Calculated properties

(11-20)-oriented rhombohedral Li2NbBiO6 surface (R-3, #148), 10.4-Å-thick slab by PBEsol -> nearest-neighbor distance averaged over all atoms 1.945 Å, slab thickness between the outermost nuclei 9.717 Å, smallest interatomic separation 1.767 Å
(111)-oriented gamma′-Co3Al surface, 6.1-Å-thick slab by PBEsol -> nearest-neighbor distance averaged over all atoms 2.455 Å, slab thickness between the outermost nuclei 4.330 Å, smallest interatomic separation 2.443 Å
(100)-oriented tetragonal ScCu2PS2 surface (I4/mmm, #139), 5.5-Å-thick slab by PBEsol -> nearest-neighbor distance averaged over all atoms 2.284 Å, slab thickness between the outermost nuclei 5.373 Å, smallest interatomic separation 2.172 Å
(100)-oriented CdSb-type ZnAs surface, 8.6-Å-thick slab by PBE -> nearest-neighbor distance averaged over all atoms 2.456 Å, slab thickness between the outermost nuclei 7.875 Å, smallest interatomic separation 2.421 Å
InBi, (100) thin film, t ≈ 12 Å, outermost Bi atoms replaced with As by PBEsol -> nearest-neighbor distance averaged over all atoms 2.873 Å, vertical distance between the top and bottom atoms 9.329 Å, nearest-neighbour separation between a substitutional atom and the host film 2.719 Å
AuCuSb2 (P-3m1), (10-10) surface, 11.1 Å film by PBEsol -> nearest-neighbor distance averaged over all atoms 2.637 Å, slab thickness between the outermost nuclei 9.662 Å, smallest interatomic separation 2.593 Å
(010)-oriented orthorhombic ZrGeO4 surface (Cmmm, #65), 10.0-Å-thick slab by PBEsol -> nearest-neighbor distance averaged over all atoms 1.947 Å, slab thickness between the outermost nuclei 9.185 Å, smallest interatomic separation 1.860 Å
(100)-oriented orthorhombic TiSi surface (Cmmm, #65), 10.9-Å-thick slab by PBE -> nearest-neighbor distance averaged over all atoms 2.620 Å, slab thickness between the outermost nuclei 9.144 Å, smallest interatomic separation 2.590 Å
(010)-oriented monoclinic CdBiS2Br surface (C2/m, #12), 4.0-Å-thick slab by r²SCAN -> nearest-neighbor distance averaged over all atoms 2.580 Å, slab thickness between the outermost nuclei 3.106 Å, smallest interatomic separation 2.541 Å
(010)-oriented monoclinic CoPdSi2 surface (P2_1/m, #11), 8.2-Å-thick slab by PBE -> nearest-neighbor distance averaged over all atoms 2.273 Å, slab thickness between the outermost nuclei 6.413 Å, smallest interatomic separation 2.186 Å
zinc-blende CdS (F-43m), (110) surface, 8.3 Å film by PBEsol -> nearest-neighbor distance averaged over all atoms 2.471 Å, slab thickness between the outermost nuclei 6.543 Å, smallest interatomic separation 2.456 Å
(10-10)-oriented trigonal Pb3SeTe2 surface (P-3m1, #164), 15.5-Å-thick slab by PBEsol -> nearest-neighbor distance averaged over all atoms 3.013 Å, slab thickness between the outermost nuclei 14.34 Å, smallest interatomic separation 2.847 Å